## Br1 C9 Si10 (Cm, no. 8), distant dopant pair
SCAN results
calculated maximum bandgap in the neighbourhood of the Fermi energy: 0.519 eV
calculated E_LUMO − E_HOMO: 0.000 eV